Calculated properties

* WTeSe on PbI2: r2SCAN+rVV10 interface binding energy 11.8 meV Å⁻², van der Waals gap 3.65 Å, dipole-induced potential step at the interface 0.0543 eV